Calculated properties

r2SCAN gives the H–vacancy complex (H_i–V_B) in BN (boron nitride) in F-43m (charge -1, C1 but nearly C3v symmetry, local vibrational mode: the highest of 2, mainly a stretch of N-H) a harmonic wavenumber ν̃ of 3043 cm⁻¹, a harmonic wavenumber with deuterium substituted for the hydrogen atom of the defect of 2227 cm⁻¹ and a harmonic frequency ω with nitrogen-15 substituted for one nitrogen-14 atom at a distance of 1.04 Å from the defect's hydrogen of 3037 cm⁻¹. harmonic transition-state theory on rev-vdW-DF2 gives HfBr* + H* -> Hf* + HBr* on HfN(100) (Hf/N termination) (remark: this method missed its lab check on barriers; freeing the products takes more than this barrier; probably too high; only an estimate, as no saddle converged; a reactant or product has no intact minimum) a log10 k_fwd (s⁻¹ per site, unit coverages) at 200 °C of -19.6, a log10 k_fwd (s⁻¹ per site, unit coverages) at 300 °C of -13.6 and a log10 k_fwd (s⁻¹ per site, unit coverages) at 400 °C of -9.4. PBEsol on r2SCAN+rVV10 geometries gives a zero-bias MIM junction of FE HfO2(001) (Pca2_1) with Mo(110) on both sides (8 cation planes thick, bcc Mo strained to fit the film, abrupt single-domain model, polarization counted from cubic fluorite, with 1/2 H added for each outermost cation at its top interface, polarized toward the top interface) (remark: not checked against measurements; includes any change in the interface's reconstruction) a ΔE relative to the stoichiometric interface, H2 reference at 0 K, uncorrected of -0.73 eV per H added. harmonic transition-state theory on optB88-vdW//rev-vdW-DF2 gives the reaction Ir(hfac)(CO)2* + H* → Ir(CO)2* + Hhfac* on Ir(211) precovered with 5.5 H per nm² (1.82 nm² cell, Hhfac: hexafluoroacetylacetone (enol), hfac: hexafluoroacetylacetonate) (remark: the same calculation in rev-vdW-DF2 missed its lab check on clean surfaces' barriers; may be too fast, as any rise to the separated fragments isn't counted) a log10 k_fwd (s⁻¹ per site, unit coverages) at 200 °C of 5.8, a log10 k_fwd (s⁻¹ per site, unit coverages) at 300 °C of 7.1 and a log10 k_fwd (s⁻¹ per site, unit coverages) at 400 °C of 8.0. HSE06 on r2SCAN geometries gives a Zn atom (with a share of the trapped electrons; neighbours O at 1.91, 1.96 and 2.37 Å; nearest metal Zn at 2.43 Å; 1.7 Å from the defect) at an O vacancy (charge 0; the missing O was bonded to 4 Zn; nearest metals Zn at 1.6 Å, Zn at 1.7 Å, Zn at 1.8 Å, Zn at 2.5 Å and In at 3.0 Å) in amorphous indium zinc oxide with an atomic In:Zn ratio of 1:5 (remark: such values missed their lab check; a learned potential made the glass; it may ionize in a larger cell) a ⁶⁷Zn C_Q of 33.9 MHz and a η (EFG) of 0.35. ωB97M-V/C-PCM//B3LYP-D4 predicts that Si-O bond cleavage in Si(OH)F2-OH by H2F3⁻ in aqueous solution (explicit solvation by 3 further H2O, 1 mol dm⁻³ etchant, by an associative mechanism) (remark: this method missed its lab check) has a Gibbs free energy of the reactant complex relative to the separated reactants at 25 °C of 9.5 kJ mol⁻¹, a G(TS1) − G(separated reactants) for Si–F bond formation with H transfer at 25 °C of 33.9 kJ mol⁻¹, a Gibbs free energy of the first intermediate (adduct) relative to the separated reactants at 25 °C of -4.5 kJ mol⁻¹, a TS2 free energy referenced to the free reactants (H-transfer step, T = 25 °C) of 23.6 kJ mol⁻¹, a ΔG of the second intermediate vs. separated reactants (adduct, 25 °C) of 4.0 kJ mol⁻¹ and a TS3 free energy vs. free reactants (Si-O bond rupture, 25 °C) of 24.1 kJ mol⁻¹. RPBE//rev-vdW-DF2 gives the reaction C2* → 2 C* on Ru/Si-terminated CsCl-type RuSi(110) precovered with 12.3 Si per nm² (in-plane cell area 0.97 nm²) (remark: the saddle has no imaginary mode on a rigid slab; the clean surface's value is doubtful) a transition-state destabilization relative to the clean surface, both energies referenced to the gas (positive = less stable) of -0.44 eV. optB88-vdW//rev-vdW-DF2 gives the reaction MoO2Cl2(g) + 5 SiH2I2(g) → MoSi2(s) + SiCl2(g) + 2 SiO(g) + 5/2 H2(g) + 5 HI(g) + 5 I(g) (remark: this method missed its lab check, putting depositions too far uphill) an electronic contribution to the reaction energy of 13.89 eV, a Gibbs free energy of reaction at 200 °C and 1 bar partial pressure of each gas of 8.37 eV, a Gibbs free energy of reaction at 300 °C and 1 bar partial pressure of each gas of 7.30 eV and a Gibbs free energy of reaction at 400 °C and 1 bar partial pressure of each gas of 6.23 eV.